When an O vacancy with one H 2.2 Å away (charge 0; as H on metal; the missing O was bonded to 2 Ga and 1 Zn; the metals nearest to the vacant site are Ga at 1.8 Å, Ga at 2.0 Å, Zn at 2.4 Å, Ga at 3.1 Å and Ga at 3.1 Å) in a-GaZnO (Ga:Zn = 5:1) is calculated with LAK on r2SCAN geometries (remark: not checked against measurements; a learned potential made the glass; this form is never the stable one in HSE06), the standard deviation of the full EPR spectrum due to In, Ga and H hyperfine splittings is 43.5 mT, the RMS field spread σ_B of the whole In, Ga and H EPR hyperfine pattern about its center of gravity (largest single-nucleus contribution excluded) is 20.3 mT and the spin delocalization (participation ratio, fraction of the ~170-atom cell) is 0.046.
When an O vacancy holding one H (charge 0; as H on metal; the missing O was bonded to 2 In and 1 Zn; nearest metals Zn at 1.8 Å, In at 1.8 Å, In at 3.3 Å, Ga at 3.5 Å and In at 3.5 Å) in a-In–Ga–Zn–O with cation ratio In:Ga:Zn = 4:2:3 is calculated with LAK on r2SCAN geometries (remark: not checked against measurements; a learned potential made the glass; it may ionize in a larger cell; this form is never the stable one in HSE06), the standard deviation of the full EPR spectrum due to In, Ga and H hyperfine splittings is 505.1 mT, the RMS field spread σ_B of the whole In, Ga and H EPR hyperfine pattern about its center of gravity (largest single-nucleus contribution excluded) is 16.9 mT and the spin delocalization (participation ratio, fraction of the ~170-atom cell) is 0.037.
When an O vacancy with one H 3.3 Å away (charge 0; as H on metal; the missing O was bonded to 3 Ga; the metals nearest to the vacant site are Ga at 1.4 Å, Ga at 1.8 Å, Ga at 2.2 Å, Ga at 3.2 Å and Ga at 3.6 Å) in amorphous In-Ga oxide (In:Ga = 1:5) is calculated with LAK on r2SCAN geometries (remark: not checked against measurements; a learned potential made the glass; this form is never the stable one in HSE06), the standard deviation of the full EPR spectrum due to In, Ga and H hyperfine splittings is 74.6 mT, the RMS field spread σ_B of the whole In, Ga and H EPR hyperfine pattern about its center of gravity (largest single-nucleus contribution excluded) is 18.2 mT and the spin delocalization (participation ratio, fraction of the ~180-atom cell) is 0.042.
When an O vacancy holding one H (charge 0; as H on metal; the missing O was bonded to 4 In; nearest metals In at 2.0 Å, In at 2.3 Å, In at 2.4 Å, Ga at 3.4 Å and Ga at 3.6 Å) in amorphous In-Ga oxide (In:Ga = 1:2) is calculated with HSE06 on r2SCAN geometries (remark: not checked against measurements; a learned potential made the glass; it may ionize in a larger cell; this form is never the stable one in HSE06), the standard deviation of the full EPR spectrum due to In, Ga and H hyperfine splittings is 386.3 mT, the RMS field spread σ_B of the whole In, Ga and H EPR hyperfine pattern about its center of gravity (largest single-nucleus contribution excluded) is 64.9 mT and the spin delocalization (participation ratio, fraction of the ~180-atom cell) is 0.089.
When an O vacancy with one H 2.5 Å away (charge 0; as H on metal; the missing O was bonded to 3 In; the metals nearest to the vacant site are In at 2.1 Å, In at 2.1 Å, In at 2.2 Å, Zn at 2.9 Å and Ga at 3.5 Å) in InGaZnO4 (amorphous, quench rate = 3 K/ps) is calculated with r2SCAN (remark: not checked against measurements; a learned potential made the glass; it may ionize in a larger cell; this form is never the stable one in HSE06), the standard deviation of the full EPR spectrum due to In, Ga and H hyperfine splittings is 159.9 mT, the RMS field spread σ_B of the whole In, Ga and H EPR hyperfine pattern about its center of gravity (largest single-nucleus contribution excluded) is 108.5 mT and the spin delocalization (participation ratio, fraction of the ~170-atom cell) is 0.092.
We ran HSE06 on r2SCAN geometries on an O vacancy with one H 3.0 Å away (charge 0; as a hydroxyl; the missing O was bonded to 1 In and 2 Ga; the metals nearest to the vacant site are Ga at 1.4 Å, In at 1.7 Å, Ga at 1.7 Å, Ga at 3.3 Å and Ga at 3.4 Å) in a-In–Ga–Zn–O with cation ratio In:Ga:Zn = 1:4:1 (remark: not checked against measurements; a learned potential made the glass; it may ionize in a larger cell) and found that its standard deviation of the full EPR spectrum due to In, Ga and H hyperfine splittings is 425.0 mT, its RMS field spread σ_B of the whole In, Ga and H EPR hyperfine pattern about its center of gravity (largest single-nucleus contribution excluded) is 79.6 mT and its spin delocalization (participation ratio, fraction of the ~170-atom cell) is 0.037.
We ran LAK on r2SCAN geometries on an O vacancy holding one H (charge 0; as H on metal; the missing O was bonded to 1 In, 2 Ga and 1 Zn; nearest metals Ga at 1.9 Å, Zn at 2.1 Å, Ga at 2.5 Å, In at 2.7 Å and Ga at 3.3 Å) in a-In–Ga–Zn–O with cation ratio In:Ga:Zn = 2:3:1 (remark: not checked against measurements; a learned potential made the glass; it may ionize in a larger cell; this form is never the stable one in HSE06) and found that its standard deviation of the full EPR spectrum due to In, Ga and H hyperfine splittings is 75.6 mT, its RMS field spread σ_B of the whole In, Ga and H EPR hyperfine pattern about its center of gravity (largest single-nucleus contribution excluded) is 42.5 mT and its spin delocalization (participation ratio, fraction of the ~170-atom cell) is 0.053.
We ran LAK on r2SCAN geometries on an O vacancy holding one H (charge 0; as H on metal; the missing O was bonded to 3 In; nearest metals In at 1.8 Å, In at 2.3 Å, In at 2.3 Å, Zn at 3.1 Å and In at 3.5 Å) in a-InZnO (In:Zn = 2:1) (remark: not checked against measurements; a learned potential made the glass; it may ionize in a larger cell; this form is never the stable one in HSE06) and found that its standard deviation of the full EPR spectrum due to In, Ga and H hyperfine splittings is 259.1 mT, its RMS field spread σ_B of the whole In, Ga and H EPR hyperfine pattern about its center of gravity (largest single-nucleus contribution excluded) is 87.8 mT and its spin delocalization (participation ratio, fraction of the ~170-atom cell) is 0.063.
When an O vacancy holding one H (charge 0; as H on metal; the missing O was bonded to 2 In and 2 Zn; nearest metals Zn at 1.9 Å, In at 2.0 Å, In at 2.0 Å, Zn at 2.3 Å and Zn at 3.1 Å) in a-In–Ga–Zn–O with cation ratio In:Ga:Zn = 5:1:6 is calculated with r2SCAN (remark: not checked against measurements; a learned potential made the glass; it may ionize in a larger cell; this form is never the stable one in HSE06), the standard deviation of the full EPR spectrum due to In, Ga and H hyperfine splittings is 254.0 mT, the RMS field spread σ_B of the whole In, Ga and H EPR hyperfine pattern about its center of gravity (largest single-nucleus contribution excluded) is 36.6 mT and the spin delocalization (participation ratio, fraction of the ~160-atom cell) is 0.068.
When an O vacancy holding one H (charge 0; with one electron trapped on metals) in a-GaZnO (Ga:Zn = 1:1) is calculated with LAK on r2SCAN geometries (remark: not checked against measurements; a learned potential made the glass; such forms are almost never the stable ones; some sites may ionize in a larger cell; some sites aren't minima in HSE06), the second-moment width √M_2 of the whole EPR spectrum from In, Ga and H hyperfine couplings (mean value for 33 sites) is 74.6 mT, the lowest root-mean-square width of the overall ESR hyperfine envelope from In, Ga and H nuclei among 33 sites is 1.8 mT, the square root of the second central moment of the full In, Ga and H EPR hyperfine pattern, maximum over 33 sites is 181.2 mT and the 1σ dispersion across 33 sites of the root-mean-square width of the complete electron paramagnetic resonance spectrum from In, Ga and H hyperfine couplings is 52.8 mT.
When an O vacancy holding one H (charge 0; as H on metal; the missing O was bonded to 1 In and 2 Ga; nearest metals Ga at 2.0 Å, Ga at 2.3 Å, In at 2.4 Å, In at 2.7 Å and In at 3.5 Å) in a-InGaO (In:Ga = 1:1) is calculated with LAK on r2SCAN geometries (remark: not checked against measurements; a learned potential made the glass; this form is never the stable one in HSE06), the standard deviation of the full EPR spectrum due to In, Ga and H hyperfine splittings is 281.0 mT, the RMS field spread σ_B of the whole In, Ga and H EPR hyperfine pattern about its center of gravity (largest single-nucleus contribution excluded) is 28.1 mT and the spin delocalization (participation ratio, fraction of the ~180-atom cell) is 0.043.